Crystal  Space group  Method  Formation energy per atom [eV/atom]
Mg3SnSSe3  Cm  WC  -1.1
Co2NiIr2Al5  Cm  r²SCAN  -0.8